Compound & Symmetry & System & Method & Remark & Defect formation energy [eV] \\
\hline
Zr$_{2}$Ti$_{2}$NbN$_{5}$ & R3m, no. 160 & neutral antisite Nb on the Zr sublattice (site 1 of 2), relative to the pure elements, supercell of 40 atoms & PBEsol & - & 1.32 \\
TiPdNiAl & F-43m, no. 216 & neutral missing Ni atom, relative to the pure elements, supercell of 32 atoms & SCAN & doubtful: it includes the strain energy of another functional's geometry & 1.17 \\
Sr4HfCoO8 & Cmmm & neutral O vacancy (next to 1 Hf), 28-atom cell, from the pure elements & r2SCAN+rVV10 & doubtful: it includes the strain energy of another functional's geometry & 5.09 \\
CdMg4ZnO6 & Cm & neutral Cd interstitial, 36-atom cell, from the pure elements & MACE-MPA-0+D3(BJ) (machine-learned potential) & - & 3.81 \\